First-principles data

Calculations on a (001) film of In2Sn (about 7 Å thick ({110} on the underlying tetragonal axes), with Mg for the outermost In) with DFT-PBEsol yield a density of states within about 0.2 eV of the Fermi level of 0.526 states/eV per atom.

Calculations on a CsCl-type ruthenium monosilicide(1 1 0) slab (16.5 Å film) with DFT (LDA) yield a density of states within about 0.2 eV of the Fermi level of 0.312 states/eV per atom.